Simulation summary

crystal, space group, system, functional, remark, formation energy [eV]
hafnium cobalt silicide (HfCoSi), #62, "neutral point defect Si(Hf), 24-atom cell, from the pure elements", r2SCAN+rVV10, doubtful: it includes the strain energy of another functional's geometry, 3.4
Ir3Ni, Pmmm, "neutral Ni vacancy, 32-atom cell, Ir-rich", r2SCAN+SOC, doubtful: it includes the strain energy of another functional's geometry, 1.5
Hg3Zn5S7Se, #156, "neutral point defect V(Zn) (site 5 of 5), 48-atom cell, from the pure elements", PET-OMat-S (machine-learned potential), -, 3.4
Hf-Ti-Mo-Cu compound HfTiMoCu, #99, "neutral point defect Mo(Hf), 32-atom cell, from the pure elements", PET-OMAD-S (machine-learned potential), -, 0.6
YSc4In3N8, C2/m, "neutral N vacancy (next to 1 In and 5 Sc), 32-atom cell, from the pure elements", r2SCAN+D3(BJ), -, 3.8
Ru3NiAl6, Amm2, "neutral Al vacancy (site 2 of 6), 30-atom cell, from the pure elements", r2SCAN-L, doubtful: it includes the strain energy of another functional's geometry, 2.0
Ca-Pd-Al compound Ca3Pd4Al4, #121, "neutral point defect V(Ca) (site 2 of 2), 33-atom cell, from the pure elements", optB88-vdW, doubtful: it includes the strain energy of another functional's geometry, 2.4
cesium magnesium silver selenide (CsMgAgSe2), #12, "neutral point defect Ag(Mg), 30-atom cell, from the pure elements", r²SCAN, -, 3.3
La-Ir-Al-Sn compound La2Ir4AlSn3, #115, "neutral point defect V(La), 30-atom cell, from the pure elements", r²SCAN, -, 4.4
RhPd2Cu5, I4/mmm, "neutral Rh-on-Pd antisite, 32-atom cell, from the pure elements", rev-vdW-DF2, doubtful: it includes the strain energy of another functional's geometry, 0.6
Ge2Si, C2, "neutral Ge vacancy (site 4 of 4), 24-atom cell, Si-rich", PBEsol, -, 2.6
TaSn3S7Se, #156, "neutral point defect Se(S) (site 7 of 7), 36-atom cell, from the pure elements", r2SCAN+D3(BJ), -, 0.3
HfPd9Bi2, P4/mmm, "neutral N interstitial, 24-atom cell, from the pure elements", optB88-vdW, -, 0.8
hafnium zirconium tin sulfide (HfZrSn2S8), #119, "neutral point defect V(Sn) (site 1 of 2), 24-atom cell, from the pure elements", r²SCAN, -, 3.8
Zn6SeTe5, #6, "neutral point defect V(Te) (site 1 of 5), 24-atom cell, from the pure elements", PBEsol, -, 3.3
Cs2SeCl6, #225, "neutral point defect Se(i), 36-atom cell, from the pure elements", PBEsol, doubtful, 0.8